Simulation summary

1. distorted, bare (100) slab of cubic TaN, surface Ta atom (bonded to 5 N, and to O of the adsorbate; 0.6 Å below the adsorbate-free surface's top heavy atom) beside intact adsorbed H2O2, θ = 0.65 nm⁻²: PBEsol ΔSCF on r2SCAN+rVV10 geometries (remark: its lab check passed, but had no case like this; the thin slab distorts; the surface is metastable, as it has a lower form; the slab is probably too thin, so it may be 0.4 eV off; at best metastable, as a reacted form is lower) binding energy offset of the tantalum 4f7/2 photoemission peak from the substrate's own peak -0.18 eV
2. dried amorphous SiO2, with strained, exposed Si and 1.4 free OH per nm², Ta atom (bonded to 5 Cl, and to O of the surface) of intact adsorbed TaCl5, coverage 0.69 per nm²: r2SCAN ΔSCF on r2SCAN+rVV10 geometries (remark: not checked against measurements; one small patch, and a learned potential made the glass; the surface is metastable, as it has a lower form; at best metastable, as a reacted form is lower; a bond of the surface opens; less sure for a transition metal in a compound) ΔE_B(Ta 4f7/2) relative to Ta bound to 5 Cl in TaCl5(g) -2.32 eV, initial-state component of the Ta 4f7/2 binding energy shift with respect to Ta coordinated by 5 Cl atoms in gaseous TaCl5 -1.50 eV, final-state term of ΔBE(Ta 4f7/2) vs. gas-phase TaCl5 (reference Ta bonded to 5 Cl) -0.82 eV